isolated slab with 8 metal-atom layers built from bulk ferroelectric Pca21 ZrO2 in the (011) orientation, polar axis along c, 3 NH3 adsorbed on each surface per 38 Å² cell / r²SCAN on r²SCAN+rVV10 geometries (remark: not checked against measurements; includes the effect of the field from its faces' net charge; it may have no barrier to the lower form; rough, as the bare film leaves this phase; only metastable) / ΔE per adsorbed NH3 with respect to the clean film (negative when adsorption is favored): -0.623 eV
a free-standing (101) film of 6 cation layers cut from polar orthorhombic (Pmn21) HfO2, indexed on a 3.4 × 5.1 × 3.8 Å cell, with 1 × (OH⁻ added on the positive face and H⁺ added on the negative face) per 26 Å² cell, faces named by its polarization as cut / LDA on r²SCAN+rVV10 geometries (remark: not checked against measurements; the film left that phase as it relaxed, and what it became depends on the search; rough, as the bare film leaves this phase) / ΔE per surface charge pair added by H2O uptake, vs. the bare slab (negative if favorable): -0.844 eV
isolated slab with 5 metal-atom layers built from bulk ferroelectric Pca21 Hf0.5Zr0.5O2 in the (111) orientation, c as the polar axis, Hf layers alternating with Zr layers, each surface carrying 6 adsorbed H2O per 45 Å² / r²SCAN on r²SCAN+rVV10 geometries (remark: the same calculation in r2SCAN+rVV10 missed its lab check; includes the effect of the field from its faces' net charge) / ΔE per adsorbed H2O with respect to the clean film (negative when adsorption is favored): -0.975 eV